First-principles data

## tetragonal Ag3 Al4 In2 Li3 Se12 in #82
DFT-LDA results
remark: doubtful: it includes the strain energy of another functional's geometry
energy of mixing from Ag3InAl2Se6 and Li3InAl2Se6 in the I-4 structure: -3.469 meV/atom